## P1 W1 (P6̄m2), (112̄0) face, 9.6 Å film
DFT-PBEsol results
mean nearest-neighbour distance: 2.422 Å
film thickness (nucleus to nucleus): 8.473 Å
shortest interatomic contact: 2.366 Å

## Co2 Ni1 Si6 (I4/mmm), (100) face, 5.6 Å film
DFT-r2SCAN results
remark: doubtful: the cells may differ in a second way, such as a distortion that only some of them made, so their differences needn't come from the stated change
mean nearest-neighbour distance: 2.265 Å
film thickness (nucleus to nucleus): 4.111 Å
shortest interatomic contact: 2.229 Å